Crystal & Symmetry & Case & measured & Theory & Remark & Result \\
\hline
Ir$_2$In$_3$ & P$\bar{3}$m1 & - & - & HSE06 & - & N(E) within ~0.2 eV of E$_F$ 0.487 states/eV per atom; Hill shear modulus 57.06 GPa; Young's modulus (Voigt–Reuss–Hill average) 152.1 GPa; C$_{11}$ 225.1 GPa; C$_{12}$ 119.2 GPa; C$_{13}$ 99.19 GPa \\
InCu2Sn4 & R-3m & +2% biaxial strain in the (11-20) plane & - & PBEsol & - & average volume per atom 22.9 Å^3/atom \\
wurtzite lanthanum nitride & - & - & LaN (Fm-3m): formation enthalpy = -299.4 kJ/mol (298 K) & PBEsol & - & heat of formation -1.37 eV per atom \\
HfZn$_2$Sb & I$\bar{4}$m2 & - & - & r2SCAN & - & bulk resistivity × MFP, basal plane 14.80 10⁻¹⁶ Ω m²; ρλ product along [001] 23.32 10⁻¹⁶ Ω m² \\
MgHgO$_2$ & Pmmn & - & - & r2SCAN & doubtful: two programs disagree under PBEsol & average nearest-neighbour interatomic distance 2.104 Å; b lattice parameter 4.174 Å; cell parameter along the c axis 7.411 Å; Hg-site bond length averaged over the 6 nearest neighbours 2.567 Å \\
BaBiO$_2$I & I4mm & - & - & M08-HX & - & computed E$_g$ 5.55 eV \\
Zr$_3$Ti$_3$Ge$_2$As & P$\bar{6}$2m & +1% biaxial strain in the (0001) plane & - & HSE06 & - & computed E$_g$ 0.00 eV \\
V$_4$InSnC$_2$ & P$\bar{6}$m2 & - & - & r2SCAN & - & heat of formation -0.43 eV per atom \\